Simulation summary

GaTaO$_4$ (C2/m), (110) surface plane, film thickness 3.6 Å by SCAN -> ionization potential (IP) 7.63 eV